Computed values

crystal; symmetry; case; functional; remark; result
InCo2Ti2; P4/mbm; -; HSE06; -; N(E) within ~0.2 eV of EF 0.518 states/eV per atom
MoTaN; P4/nmm; (110) surface plane, 8.7 Å thin film; HSE12s; -; N(E) within ~0.2 eV of EF 0.345 states/eV per atom
Sc3Te4; C2/m; (110) surface plane, 3.9 Å thin film; LDA; -; N(E) within ~0.2 eV of EF 1.172 states/eV per atom
Zr3Ta2AlC2; P3m1; -; r²SCAN; -; N(E) within ~0.2 eV of EF 0.613 states/eV per atom
SnCr4S8; F-43m; (110) surface plane, 10.6 Å thin film; r²SCAN; -; "N(E) within ~0.2 eV of EF 0.225 states/eV per atom; spin polarisation near the Fermi level 99.89 %; highest spin magnetic moment among all atomic sites 2.900 μ_B"
Bi2Mg4N; I4/mmm; (100) surface plane, 4.3 Å thin film; PBEsol; doubtful; N(E) within ~0.2 eV of EF 0.340 states/eV per atom
Zn2Pt3; -; (0001)-oriented film, film thickness ~11 Å, {111}-oriented with respect to the parent cubic axes, Rh in place of the outermost Pt; r²SCAN; -; N(E) within ~0.2 eV of EF 0.839 states/eV per atom
GaNi4Ta; C2/m; -; optB88-vdW; -; N(E) within ~0.2 eV of EF 0.555 states/eV per atom
InZrSc; P63/mmc; (10-10) surface plane, 13.0 Å thin film; r2SCAN+D3(BJ)-ATM; doubtful: the cells may differ in a second way, such as a distortion that only some of them made, so their differences needn't come from the stated change; N(E) within ~0.2 eV of EF 1.285 states/eV per atom
CuPt2; I4/mmm; (001) surface plane, 22.3 Å thin film; SCAN+rVV10; -; N(E) within ~0.2 eV of EF 1.255 states/eV per atom
AlRu3Sc2; Cmmm; (100) surface plane, 4.3 Å thin film; PBEsol; -; N(E) within ~0.2 eV of EF 1.321 states/eV per atom
ZnPdLa4; P4/mcc; (101) surface plane, 9.3 Å thin film; HSE06; -; N(E) within ~0.2 eV of EF 0.908 states/eV per atom
Ni6In2C; Fm-3m; -; LDA; -; N(E) within ~0.2 eV of EF 0.656 states/eV per atom
SnAg5Sc6; -; (001)-oriented film, film thickness ~7 Å, {110}-oriented with respect to the parent cubic axes, Mg in place of the outermost Ag; r²SCAN; -; N(E) within ~0.2 eV of EF 1.290 states/eV per atom
SnIn2Ag8; C2/m; (100) surface plane, 14.3 Å thin film; MGGAC; doubtful; N(E) within ~0.2 eV of EF 0.350 states/eV per atom
Au4Nb; I4/m; (110) surface plane, 13.5 Å thin film; r2SCAN+D3(BJ)+SOC; -; N(E) within ~0.2 eV of EF 0.545 states/eV per atom
ThCr2Si2-type Co2SmSi2; -; -; PBEsol; -; "N(E) within ~0.2 eV of EF 1.885 states/eV per atom; spin polarisation near the Fermi level 72.45 %; highest spin magnetic moment among all atomic sites 5.428 μ_B"
Al4RhIr3; I4/mmm; (100) surface plane, 8.4 Å thin film; HSE06; -; N(E) within ~0.2 eV of EF 0.342 states/eV per atom
Ag8Zn2Ga; C2/m; (110) surface, 7.8 Å film; r2SCAN+SOC; -; N(E) within ~0.2 eV of EF 0.277 states/eV per atom
GaCoTi2; P4/mmm; (110) surface plane, 7.8 Å thin film; AM05; -; N(E) within ~0.2 eV of EF 1.044 states/eV per atom
BiAu; Fm-3m; -; HISS+SOC; -; "N(E) within ~0.2 eV of EF 0.436 states/eV per atom; avg. Fermi velocity vF 13.00 10⁵ m/s"
AgPt2; P-3m1; (10-11) surface plane, 13.6 Å thin film; optB88-vdW; -; N(E) within ~0.2 eV of EF 1.042 states/eV per atom
CuPtF6; R-3; (10-10) surface, 7.2 Å film; PBEsol; -; "N(E) within ~0.2 eV of EF 0.570 states/eV per atom; spin polarisation near the Fermi level -77.66 %; highest spin magnetic moment among all atomic sites 0.825 μ_B"
Au3Ag4; Immm; (010) surface, 10.2 Å film; r²SCAN; -; N(E) within ~0.2 eV of EF 0.271 states/eV per atom